First-principles data

## Hg2AsI (R3m), (11-20) surface, 9.0 Å film
DFT (PBEsol) results
calculated smallest direct gap: 1.290 eV

## wurtzite ZnSe(11-20) slab, 10.1 Å slab
revPBE+D3(BJ) results
remark: doubtful: it includes the strain energy of another functional's geometry
surface energy: 0.59 J/m²
measured: ZnSe (F-43m): surface energy = 0.6 J/m² ((110) face, fracture energy, fracture experiments)

## SnIr (#164), neutral Sn-on-Ir antisite (Sn_{Ir}), 36 atoms per supercell
DFT (PBE) results
mean outward shift of the defect site's first shell of neighbours: 0.106 Å
largest shift of a host atom: 0.207 Å

## In3Al2P5 (R3m)
PET-MAD-S 1.6 (machine-learned potential) results
remark: without LO-TO splitting
top optical phonon: 447 cm⁻¹